1. Co3NiSi8 in #221, neutral vacant Si site, Si-rich conditions: r²SCAN ΔEf without atomic relaxation 2.58 eV, change in net magnetic moment 0.0 μ_B
2. SrAu2S2 in I41/amd, interstitial Au, in the growth that favours it most: r2SCAN+rVV10 with HSE06 band edges formation energy at the VBM for charge state -3 8.30 eV
3. PtS2 in #166, P substituting for S: r2SCAN+rVV10 with HSE06 band edges emission linewidth at room temperature for hole capture by the -1 charge state 0.19 eV
4. (102)-oriented ordered Mg0.25Cd0.25Zn0.5S surface in #121, top layer MgCdZn2S4, then MgCdZn2S4, from the bulk band edges: r²SCAN conduction band minimum below the vacuum level 3.81 eV